First-principles data

- triclinic Al13Os4 in P-1, Os_Al^0 (site 5 of 7), 34-atom cell: DFT (PBE) average nearest-neighbor outward relaxation at the defect site -0.042 Å, maximum displacement of a host atom from its unrelaxed position 0.152 Å
- orthorhombic BaSr2Ti3O9 in Cmmm, V_O^0 (site 2 of 4), 30-atom cell: DFT (PBE) average nearest-neighbor outward relaxation at the defect site 0.072 Å, maximum displacement of a host atom from its unrelaxed position 0.116 Å
- rhombohedral Li2NbBiO6 in R3, V_Li^0 (site 2 of 2), 40-atom cell: DFT (PBEsol) average nearest-neighbor outward relaxation at the defect site 0.110 Å, maximum displacement of a host atom from its unrelaxed position 0.216 Å
- trigonal Pb3SeTe2 in P-3m1, Pb_Te^0, 24-atom cell: DFT (PBE) average nearest-neighbor outward relaxation at the defect site -0.008 Å, maximum displacement of a host atom from its unrelaxed position 0.068 Å
- trigonal Sc3AlIn2N6 in P31m, Al_In^0, 36-atom cell: r2SCAN meta-GGA average nearest-neighbor outward relaxation at the defect site -0.213 Å, maximum displacement of a host atom from its unrelaxed position 0.232 Å
- MgZn5O6 in Cm, neutral O vacancy (site 3 of 6), 36-atom cell: r2SCAN meta-GGA average nearest-neighbor outward relaxation at the defect site -0.154 Å, maximum displacement of a host atom from its unrelaxed position 0.262 Å
- RhIrO4 in Cmmm, neutral Ir vacancy, 24-atom cell: DFT (PBE) average nearest-neighbor outward relaxation at the defect site 0.096 Å, maximum displacement of a host atom from its unrelaxed position 0.126 Å
- rhombohedral ScInAl2O6 in R3, Al_Sc^0, 40-atom cell: DFT (PBE) average nearest-neighbor outward relaxation at the defect site -0.119 Å, maximum displacement of a host atom from its unrelaxed position 0.179 Å
- rhombohedral Al4C3, C_Al^0 (4-fold site), under -1.5% of biaxial strain in the (0001) plane, 28-atom cell: DFT (PBEsol) average nearest-neighbor outward relaxation at the defect site 0.007 Å, maximum displacement of a host atom from its unrelaxed position 0.538 Å
- tetragonal Hf2ZrTiO8 in I-4, V_Hf^0 (4-fold site), 24-atom cell: DFT (PBE) average nearest-neighbor outward relaxation at the defect site 0.284 Å, maximum displacement of a host atom from its unrelaxed position 0.378 Å
- hexagonal ordered Ge0.75Si0.25 in P63mc, V_Ge^0 (next to 1 Ge and 3 Si), 32-atom cell: DFT (PBE) average nearest-neighbor outward relaxation at the defect site -0.144 Å, maximum displacement of a host atom from its unrelaxed position 0.528 Å
- CuPt-ordered InAs0.5Sb0.5, As_Sb^0, 28-atom cell: DFT (PBEsol) average nearest-neighbor outward relaxation at the defect site -0.135 Å, maximum displacement of a host atom from its unrelaxed position 0.137 Å